First-principles data

Ra2AsI (space group No. 166), -3% uniaxial strain along [11-20], other dimensions held by DD-r2SCANH -> calculated energy gap 2.3 eV
InGaP2 (space group No. 31) by HSE06 -> calculated energy gap 1.8 eV [expt.: Ga0.5In0.5P (alloy, F-43m): band gap 1.9 eV (298 K, direct, random alloy (disordered Ga/In))]
AuCu6Zn (space group No. 123) by HSE06 -> calculated energy gap 0.0 eV
Mg2Zn3Se4Te (space group No. 44), at 2 GPa by HSE06 -> calculated energy gap 2.4 eV